A Ga atom (bonded to 4 O; 3.97 Å from the defect) at an O vacancy holding one H (charge +1; as H on metal; the missing O was bonded to 2 Ga and 1 Zn; nearest metals Zn at 1.9 Å, Ga at 2.0 Å, Ga at 3.1 Å, Zn at 3.3 Å and Zn at 3.5 Å) in amorphous Ga-Zn-O with Ga:Zn = 1:1 was studied in LAK on r2SCAN geometries (remark: such values missed their lab check; a learned potential made the glass), where its ⁷¹Ga QCC (C_Q) equals -15.7 MHz.
Within rev-vdW-DF2, Ni(dmap)2 adsorbed on Al/Ni-terminated NiAl(110) precovered with 11.0 H per nm² (1.64 nm² cell, dmap: 1-dimethylamino-2-propoxide) is found to have a q_Bader(ads) of -0.75 e, a change in surface work function after adsorption of -1.48 eV and an ω_max of the adsorbate (harmonic) of 3081 cm⁻¹.
the gas-phase protolysis Rh(EtCp)(cod) + HI → Rh(cod)I + EtCpH (EtCpH: 1-ethylcyclopentadiene, cod: 1,5-cyclooctadiene) was studied in ωB97X-D3(BJ), where its ΔSr(T = 298 K, P = 1 bar) equals 56.9 J/(mol K) and its change in zero-point energy on reaction equals 10.1 kJ/mol.
Within rev-vdW-DF2, the band of the symmetric Mo-C stretch of C bonded to three Mo, O and Ru (mixed with the antisymmetric Ru-C stretch of C bonded to three Mo, O and Ru; the lower in wavenumber of 2 such; one mode per cell) at the reacting site after the step Ru(dmbd)(CO)3 → Ru(dmbd)(CO)2* + CO* (dmbd = 2,3-dimethylbutadiene) on clean Mo(110) surface (1.1 nm² surface cell) (remark: not checked against measurements; the product may have lower forms) is found to have a per-cell infrared absorption intensity for light polarized normal to the surface of 1.2 km/mol.